Relaxed structures from a DFT study of these cases:
- the reaction Ga(OCH3)* + Cl* + CH3OH(g) → Ga(OCH3)2* + HCl(g) at a top Ga atom (originally bonded to 3 N and 2 Cl) on GaN(0001), with three Cl for every four top Ga atoms
- a top Ga atom (originally bonded to 3 N and 2 Cl) carrying 1 OCH3 (the surface has 1 Cl fewer) on GaN(0001), with three Cl for every four top Ga atoms
- a top Ga atom (originally bonded to 3 N and 2 Cl) carrying 2 OCH3 (the surface has 2 Cl fewer) on GaN(0001), with three Cl for every four top Ga atoms

They can include metastable forms and reference structures, such as a clean host or a free molecule. Learned potentials proposed many of the starting structures, and made any amorphous part.

A slab (C2Cl7Ga48H15N48O2), relaxed in r2SCAN+rVV10 with the first 57 atoms held:
122
Lattice="11.0056 0 0 -5.5028 9.5311 0 0 0 32.5" pbc="T T F"
H 1.829 0.009 6
H -0.906 1.589 6
H 1.829 3.167 6
H 7.332 3.187 6
H 4.597 4.766 6
H 7.332 6.345 6
H 1.829 6.364 6
H -0.906 7.943 6
H 1.829 9.522 6
N 7.339 0.003 7.02
N 4.586 1.589 6.954
N 10.085 1.589 7.02
N 1.836 3.18 7.02
N 7.339 3.174 7.02
N -0.917 4.766 6.954
N 4.582 4.766 7.02
N -3.667 6.357 7.02
N 1.836 6.351 7.02
N -0.921 7.943 7.02
N 4.586 7.943 6.954
N -3.667 9.528 7.02
Ga 3.708 0.068 7.603
Ga 0.917 1.589 7.639
Ga 6.341 1.589 7.603
Ga 3.708 3.109 7.603
Ga -1.795 3.245 7.603
Ga 0.838 4.766 7.603
Ga 6.42 4.766 7.639
Ga -1.795 6.286 7.603
Ga 3.708 6.422 7.603
Ga 0.917 7.943 7.639
Ga 6.341 7.943 7.603
Ga 3.708 9.463 7.603
N 3.668 0 9.56
N 9.171 0 9.56
N 0.917 1.589 9.56
N 6.42 1.589 9.56
N -1.834 3.177 9.56
N 3.668 3.177 9.56
N 0.917 4.766 9.56
N 6.42 4.766 9.56
N -1.834 6.354 9.56
N 3.668 6.354 9.56
N -4.586 7.943 9.56
N 0.917 7.943 9.56
Ga 1.834 0 10.198
Ga 7.337 0 10.198
Ga -0.917 1.589 10.198
Ga 4.586 1.589 10.198
Ga 1.834 3.177 10.198
Ga 7.337 3.177 10.198
Ga -0.917 4.766 10.198
Ga 4.586 4.766 10.198
Ga -3.669 6.354 10.198
Ga 1.834 6.354 10.198
Ga -0.917 7.943 10.198
Ga 4.586 7.943 10.198
N 4.579 1.595 12.132
N 10.073 1.601 12.149
N 1.806 3.158 12.125
N 7.346 3.184 12.137
N 4.586 4.746 12.141
N -0.928 4.797 12.138
N 1.867 6.34 12.133
N -0.892 7.949 12.143
N -3.645 9.513 12.145
N 1.831 9.518 12.14
N 7.311 6.347 12.151
N 4.585 7.97 12.16
Ga 0.912 4.766 12.743
Ga 3.701 0.004 12.812
Ga 9.152 0.023 12.826
Ga 0.908 1.553 12.764
Ga 6.417 1.591 12.753
Ga -1.831 3.211 12.794
Ga 3.634 3.166 12.778
Ga 6.408 4.746 12.816
Ga 3.711 6.35 12.791
Ga -1.855 6.392 12.787
Ga 0.945 7.913 12.79
Ga 6.416 7.945 12.816
N 0.886 1.504 14.69
N 6.419 1.595 14.662
N 3.543 3.133 14.71
N 0.906 4.761 14.68
N 3.775 6.331 14.73
N -1.876 6.454 14.723
N 1.019 7.846 14.734
N 3.745 0.012 14.767
N 9.123 0.068 14.807
N -1.819 3.282 14.757
N 6.393 4.717 14.769
N -4.593 7.954 14.783
Ga 1.714 3.133 15.31
Ga -0.904 4.902 15.329
Ga 1.944 6.252 15.32
Ga 7.242 0.013 15.4
Ga 4.638 1.64 15.42
Ga -0.934 1.676 15.404
Ga 7.319 3.135 15.402
Ga 7.299 6.336 15.387
Ga 4.571 7.979 15.406
Ga -3.609 9.516 15.374
Ga 4.55 4.62 15.476
Ga -0.786 7.983 15.474
O 5.132 3.055 16.736
O 0.267 9.363 16.746
Cl 0.338 2.821 17.223
Cl 8.104 2.096 17.305
Cl 2.802 5.213 17.259
Cl -0.483 6.192 17.262
Cl 2.346 0.086 17.523
Cl 7.082 5.98 17.536
Cl 4.264 8.307 17.549
C 4.976 3.023 18.163
C 0.456 9.119 18.151
H 0.995 8.182 18.306
H 3.944 2.781 18.428
H 6.542 0.397 18.585
H 5.645 2.274 18.581
H 5.241 3.999 18.568
H -0.522 9.061 18.63

A slab (C2Cl7Ga48H15N48O2), relaxed in r2SCAN+rVV10 with the first 57 atoms held:
122
Lattice="11.0056 0 0 -5.5028 9.5311 0 0 0 32.5" pbc="T T F"
H 1.829 0.009 6
H -0.906 1.589 6
H 1.829 3.167 6
H 7.332 3.187 6
H 4.597 4.766 6
H 7.332 6.345 6
H 1.829 6.364 6
H -0.906 7.943 6
H 1.829 9.522 6
N 7.339 0.003 7.02
N 4.586 1.589 6.954
N 10.085 1.589 7.02
N 1.836 3.18 7.02
N 7.339 3.174 7.02
N -0.917 4.766 6.954
N 4.582 4.766 7.02
N -3.667 6.357 7.02
N 1.836 6.351 7.02
N -0.921 7.943 7.02
N 4.586 7.943 6.954
N -3.667 9.528 7.02
Ga 3.708 0.068 7.603
Ga 0.917 1.589 7.639
Ga 6.341 1.589 7.603
Ga 3.708 3.109 7.603
Ga -1.795 3.245 7.603
Ga 0.838 4.766 7.603
Ga 6.42 4.766 7.639
Ga -1.795 6.286 7.603
Ga 3.708 6.422 7.603
Ga 0.917 7.943 7.639
Ga 6.341 7.943 7.603
Ga 3.708 9.463 7.603
N 3.668 0 9.56
N 9.171 0 9.56
N 0.917 1.589 9.56
N 6.42 1.589 9.56
N -1.834 3.177 9.56
N 3.668 3.177 9.56
N 0.917 4.766 9.56
N 6.42 4.766 9.56
N -1.834 6.354 9.56
N 3.668 6.354 9.56
N -4.586 7.943 9.56
N 0.917 7.943 9.56
Ga 1.834 0 10.198
Ga 7.337 0 10.198
Ga -0.917 1.589 10.198
Ga 4.586 1.589 10.198
Ga 1.834 3.177 10.198
Ga 7.337 3.177 10.198
Ga -0.917 4.766 10.198
Ga 4.586 4.766 10.198
Ga -3.669 6.354 10.198
Ga 1.834 6.354 10.198
Ga -0.917 7.943 10.198
Ga 4.586 7.943 10.198
N 4.604 1.595 12.135
N 7.333 3.175 12.137
N 4.58 4.767 12.141
N 1.812 6.332 12.13
N -3.658 6.359 12.148
N 4.58 7.925 12.15
N -0.918 7.974 12.126
N 1.86 9.516 12.12
N -0.914 1.62 12.151
N 1.857 3.152 12.152
N -0.931 4.78 12.154
N -3.697 9.521 12.151
Ga 0.918 7.941 12.743
Ga 3.653 0.035 12.777
Ga 9.198 0.01 12.769
Ga 0.915 1.586 12.82
Ga 6.441 1.563 12.771
Ga 3.701 3.166 12.83
Ga 9.151 3.203 12.821
Ga 0.908 4.726 12.774
Ga 6.416 4.767 12.77
Ga 3.638 6.339 12.785
Ga -1.817 6.397 12.792
Ga 6.404 7.923 12.814
N 9.241 0.013 14.701
N 3.621 0.087 14.691
N 6.514 1.505 14.693
N 0.889 4.678 14.714
N 6.417 4.779 14.688
N 3.571 6.313 14.738
N 0.925 7.934 14.662
N 0.907 1.58 14.784
N 3.744 3.152 14.79
N 9.121 3.245 14.796
N -1.792 6.483 14.754
N 6.371 7.884 14.801
Ga 1.723 6.316 15.318
Ga 1.896 9.453 15.335
Ga -0.934 1.636 15.395
Ga 1.89 3.14 15.392
Ga 7.241 3.175 15.401
Ga 4.621 4.763 15.426
Ga -0.944 4.856 15.409
Ga -3.637 6.312 15.369
Ga 4.503 7.881 15.385
Ga -0.867 8.122 15.361
Ga -3.683 9.506 15.383
Ga 4.742 1.556 15.522
O 5.818 2.89 16.756
O -0.343 9.44 16.751
Cl 0.396 6.102 17.234
Cl -2.796 5.209 17.256
Cl 4.942 5.973 17.338
Cl 2.798 8.486 17.252
Cl 9.846 1.938 17.546
Cl 2.269 3.148 17.548
Cl -3.649 9.05 17.524
C 5.919 2.918 18.188
C -0.411 9.309 18.185
H -0.765 8.314 18.446
H 6.578 2.12 18.535
H 6.319 3.876 18.508
H 4.394 0.51 18.587
H 4.921 2.795 18.608
H 0.581 9.453 18.613

A slab (C2Cl7Ga48H15N48O2), relaxed in r2SCAN+rVV10 with the first 57 atoms held:
122
Lattice="11.0056 0 0 -5.5028 9.5311 0 0 0 32.5" pbc="T T F"
H 1.829 0.009 6
H -0.906 1.589 6
H 1.829 3.167 6
H 7.332 3.187 6
H 4.597 4.766 6
H 7.332 6.345 6
H 1.829 6.364 6
H -0.906 7.943 6
H 1.829 9.522 6
N 7.339 0.003 7.02
N 4.586 1.589 6.954
N 10.085 1.589 7.02
N 1.836 3.18 7.02
N 7.339 3.174 7.02
N -0.917 4.766 6.954
N 4.582 4.766 7.02
N -3.667 6.357 7.02
N 1.836 6.351 7.02
N -0.921 7.943 7.02
N 4.586 7.943 6.954
N -3.667 9.528 7.02
Ga 3.708 0.068 7.603
Ga 0.917 1.589 7.639
Ga 6.341 1.589 7.603
Ga 3.708 3.109 7.603
Ga -1.795 3.245 7.603
Ga 0.838 4.766 7.603
Ga 6.42 4.766 7.639
Ga -1.795 6.286 7.603
Ga 3.708 6.422 7.603
Ga 0.917 7.943 7.639
Ga 6.341 7.943 7.603
Ga 3.708 9.463 7.603
N 3.668 0 9.56
N 9.171 0 9.56
N 0.917 1.589 9.56
N 6.42 1.589 9.56
N -1.834 3.177 9.56
N 3.668 3.177 9.56
N 0.917 4.766 9.56
N 6.42 4.766 9.56
N -1.834 6.354 9.56
N 3.668 6.354 9.56
N -4.586 7.943 9.56
N 0.917 7.943 9.56
Ga 1.834 0 10.198
Ga 7.337 0 10.198
Ga -0.917 1.589 10.198
Ga 4.586 1.589 10.198
Ga 1.834 3.177 10.198
Ga 7.337 3.177 10.198
Ga -0.917 4.766 10.198
Ga 4.586 4.766 10.198
Ga -3.669 6.354 10.198
Ga 1.834 6.354 10.198
Ga -0.917 7.943 10.198
Ga 4.586 7.943 10.198
N 4.605 1.595 12.135
N 7.333 3.175 12.138
N 4.579 4.767 12.14
N 1.811 6.333 12.13
N -3.657 6.359 12.146
N 4.58 7.924 12.15
N -0.918 7.974 12.125
N -3.698 9.523 12.149
N 1.862 9.517 12.122
N -0.915 1.618 12.153
N 1.857 3.153 12.151
N -0.931 4.779 12.154
Ga 0.918 7.943 12.745
Ga 3.652 0.034 12.773
Ga 9.2 0.007 12.776
Ga 0.915 1.587 12.82
Ga 6.442 1.563 12.775
Ga 3.7 3.166 12.827
Ga 9.151 3.202 12.822
Ga 0.907 4.727 12.774
Ga 6.416 4.769 12.767
Ga 3.637 6.338 12.786
Ga -1.817 6.397 12.792
Ga 6.405 7.923 12.812
N 9.247 0.005 14.711
N 3.62 0.087 14.685
N 6.515 1.508 14.702
N 0.887 4.679 14.713
N 6.417 4.783 14.684
N 3.568 6.308 14.74
N 0.923 7.938 14.664
N 0.908 1.582 14.783
N 3.742 3.151 14.785
N 9.121 3.243 14.797
N -1.79 6.483 14.754
N 6.376 7.885 14.793
Ga 1.719 6.318 15.316
Ga 1.899 9.453 15.343
Ga -0.933 1.634 15.398
Ga 1.89 3.143 15.389
Ga 7.24 3.181 15.399
Ga 4.625 4.758 15.428
Ga -0.945 4.855 15.411
Ga -3.635 6.314 15.366
Ga 4.513 7.868 15.393
Ga -0.87 8.125 15.362
Ga -3.683 9.508 15.378
Ga 4.736 1.556 15.517
O 5.795 2.933 16.747
O -0.367 9.459 16.753
Cl 0.389 6.109 17.232
Cl -2.796 5.202 17.254
Cl 4.97 6.059 17.31
Cl 2.751 8.525 17.273
Cl 9.871 1.95 17.55
Cl 2.285 3.177 17.544
Cl -3.655 9.061 17.521
C 5.901 2.957 18.18
C -0.427 9.341 18.187
H 6.601 2.191 18.519
H 6.256 3.933 18.506
H -0.742 8.336 18.459
H 4.351 0.519 18.584
H 4.913 2.782 18.604
H 0.559 9.527 18.61
